{"formula": "rhombohedral AuGaSn2", "sg": "R3m", "xc": "r2SCAN", "plasma energy [eV]": 7.77, "r.m.s. Fermi speed [×10⁵ m/s]": 11.7, "product of resistivity and mean free path [×10⁻¹⁶ Ω m²]": 10.0, "minimum plasma frequency [eV]": 7.41, "max. plasma freq. [eV]": 8.44, "ρλ product along the best axis [×10⁻¹⁶ Ω m²]": 8.65}
{"formula": "tetragonal Ag2PtY", "sg": "I4/mmm", "xc": "r2SCAN", "plasma energy [eV]": 4.83, "r.m.s. Fermi speed [×10⁵ m/s]": 7.48, "product of resistivity and mean free path [×10⁻¹⁶ Ω m²]": 17.3, "minimum plasma frequency [eV]": 4.52, "max. plasma freq. [eV]": 4.97, "ρλ product along the best axis [×10⁻¹⁶ Ω m²]": 16.9}
{"formula": "cubic AgAuCaSn", "sg": "F-43m", "xc": "r2SCAN", "plasma energy [eV]": 5.69, "r.m.s. Fermi speed [×10⁵ m/s]": 10.1, "product of resistivity and mean free path [×10⁻¹⁶ Ω m²]": 15.8}
{"formula": "cubic CuGeRhRu", "sg": "F-43m", "xc": "r2SCAN", "plasma energy [eV]": 5.64, "r.m.s. Fermi speed [×10⁵ m/s]": 3.87, "product of resistivity and mean free path [×10⁻¹⁶ Ω m²]": 7.04}